DFT results

[r2SCAN] SmTl3 (Pm-3m), (110) surface, ending in SmTl over 2 Tl and, on the other side, ending in 2 Tl over SmTl: average surface formation energy = 0.73 J/m^2, average isotropic surface stress (positive = tensile) = 1.0 N/m
[r2SCAN with HSE06 band edges] rock-salt lithium hydride, Cd-for-Li substitution, in the growth that favours it most (remark: further charges may be stable): formation energy at the VBM for charge state +1 = -0.32 eV, formation energy at the VBM for charge state -1 = 7.35 eV
[HSE06] Cd4MgTe5 (I-4m2, tetragonal), H interstitial: trap level Et − Ev (+1/-1) = 1.42 eV, trap depth Ec − Et (+1/-1) = 0.44 eV
[HSE06] Mg2Te3O8 (C2/c), (100) surface, ending in O over Te, from the bulk band edges: EA = 1.9 eV